Within LAK on r2SCAN+rVV10 geometries, hexagonal 2H-MoS2 (P63/mmc) with Mo sites 4.17% occupied by Hf (7.7×10²⁰ dopants/cm³) (ordered uncharged dopants in a bulk layered crystal, r2SCAN+rVV10-optimized lattice of the undoped material, spin-orbit effects ignored) (remark: not checked against measurements; its carriers just fill a band of the ordered array, and might be free in a random alloy) is found to have an Ec(K) − E_CBM in the undoped host of 0.039 eV and a change on doping in the energy of the conduction valley at K relative to the band edge of 0.023 eV.